crystal	case	functional	remark	energy barrier from the initial state to the transition state [eV]
Si dangling bond with two C back-bonds and one N back-bond near the nitridated SiO2/4H-SiC(11-20) interface	0.6 Å into the 4H-SiC from interface 2, total charge 0, reaction: Si• + H2 → Si-H + H	DFT-r2SCAN	one path at one site in one model; a doubtful saddle; no saddle lies above both ends; the same calculation in HSE06 missed its lab check	0.47